First-principles data

Q: What does DFT-r2SCAN give for Pd6AgAuZn4 [I4/mmm]?
A: The cell volume per atom is 14.6 Å3/atom.

Q: What does DFT-PBEsol give for Mg4Zn2S3Te3 [P3m1] (remark: without LO-TO splitting)?
A: The highest-frequency Γ mode without LO–TO splitting is 371 cm-1.